formula; space group; functional; result; expt.
Rb2U3WO12; C2/m; r2SCAN+U shifted to the HSE06 gap; "refractive index at long wavelengths 1.97; electronic permittivity 3.86; refractive index at 589 nm 2.02; birefringence at long wavelengths 0.021; birefringence at 589 nm 0.017; Abbe number 21"; -
CuTl2AsO4; P21/c; r2SCAN shifted to the HSE06 gap; "refractive index at long wavelengths 2.17; electronic permittivity 4.71; refractive index at 589 nm 2.29; birefringence at long wavelengths 0.031; birefringence at 589 nm 0.068; onset of direct absorption at 1 per μm 2.63 eV"; -
ZnTeO4; Pnc2; r2SCAN shifted to the HSE06 gap; "refractive index at long wavelengths 2.04; electronic permittivity 4.16; refractive index at 589 nm 2.11; birefringence at long wavelengths 0.039; birefringence at 589 nm 0.024; onset of direct absorption at 1 per μm 3.00 eV"; -
inverse spinel Ga2MgO4; Imma; r2SCAN shifted to the HSE06 gap; "refractive index at long wavelengths 1.82; electronic permittivity 3.32; refractive index at 589 nm 1.85; birefringence at long wavelengths 0.007; birefringence at 589 nm 0.007; Abbe number 46"; Ga2MgO4 (spinel, Fd-3m): refractive index = 1.88 (single crystal, at 600 nm, ellipsometry)
sodium molybdenum bromide Na2MoBr6; R-3; r2SCAN+U+rVV10 shifted to the HSE06 gap; "refractive index at long wavelengths 2.13; electronic permittivity 4.52; refractive index at 589 nm 2.02; birefringence at long wavelengths 0.046; birefringence at 589 nm 0.144; onset of direct absorption at 1 per μm 1.45 eV"; -
ScV3O9; C2/c; r2SCAN shifted to the HSE06 gap; "refractive index at long wavelengths 1.96; electronic permittivity 3.86; refractive index at 589 nm 2.04; birefringence at long wavelengths 0.032; birefringence at 589 nm 0.030; Abbe number 18"; -
SrIn2(P2O7)2; C2/c; r2SCAN shifted to the HSE06 gap; "refractive index at long wavelengths 1.64; electronic permittivity 2.67; refractive index at 589 nm 1.65; birefringence at long wavelengths 0.009; birefringence at 589 nm 0.010; Abbe number 72"; -
RbAcSnS3; P21/m; r2SCAN+rVV10 shifted to the HSE06 gap; "refractive index at long wavelengths 2.35; electronic permittivity 5.51; refractive index at 589 nm 2.52; birefringence at long wavelengths 0.375; birefringence at 589 nm 0.788; onset of direct absorption at 1 per μm 1.81 eV"; -
rubidium sodium zirconium sulfide RbNaZrS3; C2/c; r2SCAN+rVV10 shifted to the HSE06 gap; "refractive index at long wavelengths 2.15; electronic permittivity 4.63; refractive index at 589 nm 2.29; birefringence at long wavelengths 0.147; birefringence at 589 nm 0.208; Abbe number 9.6"; -
lithium titanium chloride LiTi3Cl8; Cm; r2SCAN+U+rVV10 shifted to the HSE06 gap; "refractive index at long wavelengths 2.26; electronic permittivity 5.12; refractive index at 589 nm 1.71; birefringence at long wavelengths 1.024; birefringence at 589 nm 0.923; onset of direct absorption at 1 per μm 1.03 eV"; -
FePO4; C2221; r2SCAN+U shifted to the HSE06 gap; "refractive index at long wavelengths 1.64; electronic permittivity 2.71; refractive index at 589 nm 1.68; birefringence at long wavelengths 0.015; birefringence at 589 nm 0.016; Abbe number 23"; FePO4 (phase not stated): refractive index = 1.75 (at 589 nm, middle principal value)
sodium lithium manganese selenide NaLiMnSe2; P3m1; r2SCAN shifted to the HSE06 gap; "refractive index at long wavelengths 2.19; electronic permittivity 4.82; refractive index at 589 nm 2.32; birefringence at long wavelengths 0.017; birefringence at 589 nm 0.024; Abbe number 12"; -
lanthanum silver molybdenum oxide LaAgMo2O8; I-4; r2SCAN shifted to the HSE06 gap; "refractive index at long wavelengths 2.15; electronic permittivity 4.63; refractive index at 589 nm 2.22; birefringence at long wavelengths 0.059; birefringence at 589 nm 0.068; Abbe number 24"; -
Gd3CmZr4O14; R-3m; r2SCAN shifted to the HSE06 gap; "refractive index at long wavelengths 2.04; electronic permittivity 4.15; refractive index at 589 nm 2.07; birefringence at long wavelengths 0.001; birefringence at 589 nm 0.002; Abbe number 41"; -
La2O4; C2/m; r2SCAN shifted to the HSE06 gap; "refractive index at long wavelengths 1.96; electronic permittivity 3.83; refractive index at 589 nm 1.99; birefringence at long wavelengths 0.082; birefringence at 589 nm 0.089; Abbe number 41"; -
OsTl2O2F4; C2/m; r2SCAN shifted to the HSE06 gap; "refractive index at long wavelengths 2.01; electronic permittivity 4.05; refractive index at 589 nm 2.08; birefringence at long wavelengths 0.466; birefringence at 589 nm 0.532; Abbe number 20"; -
2H-SiC; -; r2SCAN shifted to the HSE06 gap; "refractive index at long wavelengths 2.50; electronic permittivity 6.23; refractive index at 589 nm 2.56; birefringence at long wavelengths 0.057; birefringence at 589 nm 0.065; Abbe number 32"; "refractive index = 2.6686 (2H, at 500 nm), electronic permittivity = 6.84 (2H, along c); SiC (α (4H or 6H)): size of the birefringence = 0.043 (single crystal, at 589 nm)"
potassium strontium cerium fluoride K2SrCeF8; I-4m2; r2SCAN shifted to the HSE06 gap; "refractive index at long wavelengths 1.52; electronic permittivity 2.32; refractive index at 589 nm 1.54; birefringence at long wavelengths 0.005; birefringence at 589 nm 0.006; Abbe number 36"; -
sodium strontium iodide NaSrI3; P-6; r2SCAN+rVV10 shifted to the HSE06 gap; "refractive index at long wavelengths 1.83; electronic permittivity 3.35; refractive index at 589 nm 1.88; birefringence at long wavelengths 0.063; birefringence at 589 nm 0.072; Abbe number 24"; -
LaBiS3; P21/m; r2SCAN+rVV10 shifted to the HSE06 gap; "refractive index at long wavelengths 3.00; electronic permittivity 9.00; refractive index at 589 nm 3.46; birefringence at long wavelengths 0.084; birefringence at 589 nm 0.143; onset of direct absorption at 1 per μm 2.05 eV"; -
cesium rubidium niobium chloride CsRbNbCl6; P-31c; r2SCAN+rVV10 shifted to the HSE06 gap; "refractive index at long wavelengths 1.72; electronic permittivity 2.95; refractive index at 589 nm 1.69; birefringence at long wavelengths 0.017; birefringence at 589 nm 0.081; onset of direct absorption at 1 per μm 1.71 eV"; -
MnSeO4; Cmcm; r2SCAN+U shifted to the HSE06 gap; "refractive index at long wavelengths 1.81; electronic permittivity 3.26; refractive index at 589 nm 1.84; birefringence at long wavelengths 0.015; birefringence at 589 nm 0.010; Abbe number 35"; -
gallium vanadium oxide GaV2O6; P42nm; r2SCAN+U shifted to the HSE06 gap; "refractive index at long wavelengths 2.65; electronic permittivity 7.00; refractive index at 589 nm 2.93; birefringence at long wavelengths 0.040; birefringence at 589 nm 0.097; onset of direct absorption at 1 per μm 2.44 eV"; -
barium strontium gold oxide BaSr4Au2O8; I4/mmm; r2SCAN shifted to the HSE06 gap; "refractive index at long wavelengths 2.07; electronic permittivity 4.30; refractive index at 589 nm 2.13; birefringence at long wavelengths 0.218; birefringence at 589 nm 0.254; Abbe number 25"; -